Calculated properties

Crystal  System  Theory  Remark  Lowest segregation energy, referenced to a substitutional site in bulk Ru (negative values favour segregation) [eV]
hcp Ru (20-21)[1-210] symmetric tilt grain boundary containing Zn  1 solute atom per 0.72 nm²  RPBE  the same calculation in r2SCAN missed its lab check  -0.73